Computed values

With DD-PBE0 on HSE06 geometries, we obtain for the complex formed by substitutional Mn on the Ga site and substitutional P on the N site (Mn$_{Ga}$–P$_{N}$) in GaN (charge +2, spin 1, about C3v symmetry, nucleus: Ga with 4 N at 1.94 to 1.98 Å, 4.82 Å from the atom with the most spin) a quadrupole coupling eQVzz/h of ⁶⁹Ga of 12.6 MHz and a net spin on the atom (in its Voronoi cell) of 0.001 electrons.